Calculations on a (110) film of Fe4Ge (about 9 Å thick, with Mo for the outermost Fe) with PBEsol+DMFT yield a calculated VBM–CBM gap of 0.00 eV.

With r2SCAN+rVV10, we obtain for a neutral Nb_i center in Ni5Nb3Sb5 [#5] (vs. pure elements, 26 atoms/cell) a formation energy of 0.98 eV.

With r2SCAN, we obtain for Sn3Zn4SiP8 [#5] a cell volume per atom of 21.6 Å3/atom.

Calculations on the (101) surface of Rb2PdI6 [I4/m] (12.7 Å film) with BLYP (remark: doubtful: it includes the strain energy of another functional's geometry) yield a γ_surf of 0.01 J m⁻².

Calculations on an In_Pd center in PdTe5 [#10] (on 1 of 4 sublattice sites) with PBEsol yield an electronic density of states near the Fermi level (within about 0.4 eV) of 0.477 states/eV per atom.

Calculations on Pd4Ge [Cmmm] with PBEsol (remark: without LO-TO splitting) yield a highest Γ-point phonon frequency of 249 cm⁻¹.

With r2SCAN, we obtain for a neutral Va_Mo center (next to 4 Mo and 4 V) in Mo3V2 [#166] (Mo-rich environment, 35 atoms per supercell) a formation energy of 3.93 eV.

Calculations on Ge8S3SeTe4 [Cm] with HSE06 yield a calculated largest energy gap near the Fermi level of 0.799 eV and a calculated energy separation between the highest filled and lowest empty states of 0.799 eV.

Calculations on Pt3Ti3Ge2Si [#189] with r2SCAN-L yield a cell volume per atom of 15.5 Å3/atom.

Calculations on MnV2Ti2 [#139] with PBEsol+DMFT yield a calculated VBM–CBM gap of 0.00 eV.

With HSE12, we obtain for Bi substituting for Nb in Li3LaNb4O12 [Im-3] (1 in 8) an electronic density of states near the Fermi level (within about 0.4 eV) of 0.080 states/eV per atom.

Calculations on Y4N2Br5Cl [#8] with HSE06 (remark: doubtful: it includes the strain energy of another functional's geometry) yield an enthalpy of mixing ΔH_mix from the C2/m end members Y2NCl3 and Y2NBr3 of -1.203 meV atom⁻¹.

Calculations on a (001) film of Ir2Rh (about 11 Å thick, with Ag for the outermost Rh) with v2-sregTM yield an electron work function of 5.15 eV.

With LDA, we obtain for Na2KAsO4 [#121] a ΔHf of -1.94 eV per atom.

Calculations on the (110) surface of NaPbIrH6 [F-43m] (10.4 Å film) with MACE-MPA-0 (machine-learned potential) yield a γ_surf of 0.21 J m⁻².

With PBEsol+SOC, we obtain for a (110)-oriented RuMnNbTi surface [#99] (film 6.4 angstroms in thickness) an electronic density of states near the Fermi level (within about 0.2 eV) of 0.948 states/eV per atom, a largest atomic spin magnetic moment of 2.422 μ_B and a largest orbital moment magnitude on any atom of 0.020 μ_B.

Calculations on ordered Ag2Te0.5Se2.5 [#87] with BEEF-vdW yield a reflectance at 589 nm of 56.21 %, an index of refraction n for 589 nm light of 2.912, an imaginary part of the refractive index at 589 nm of 3.361, an index of refraction n for 193 nm light of 1.102 and an imaginary part of the refractive index at 193 nm of 1.405.

Calculations on a Zn_Pd center (site 2 of 2) in alpha-Pd3Nb (on 1 of 27 sublattice sites) with r2SCAN+SOC yield an electronic density of states near the Fermi level (within about 0.4 eV) of 0.499 states/eV per atom.

With MVS, we obtain for a Pt_Co center in ZnNiCoTi [#216] (on 1 of 8 sublattice sites) an electronic density of states near the Fermi level (within about 0.4 eV) of 0.747 states/eV per atom.

With HSE06, we obtain for double perovskite TiZnLa2O6 an a of 5.550 Å, a b-axis length of 5.643 Å and a c lattice constant of 9.630 Å. Experimentally, TiZnLa2O6 (P21/c) has a = 7.876 Å (double perovskite, on the paper's own axes).

With r2SCAN+SOC, we obtain for a (100)-oriented LaCa5N4 surface [#12] (film 7.6 angstroms in thickness) an electron work function of 3.17 eV.

Calculations on a neutral C_i center in Mo8Nb [#139] (supercell of 27 atoms) with r2SCAN yield an electronic density of states near the Fermi level (within about 0.4 eV) of 0.591 states/eV per atom.

Calculations on a Se_O center in spinel GeCu2O4 [#141] (on 1 of 16 sublattice sites) with PBEsol (remark: doubtful: it relaxed to a cell whose proportions differ from the given one's by over 8%) yield a substitution energy E_sub of 2.71 eV.

With r2SCAN, we obtain for Pd2TiSc [#123] an electronic density of states near the Fermi level (within about 0.4 eV) of 1.034 states/eV per atom.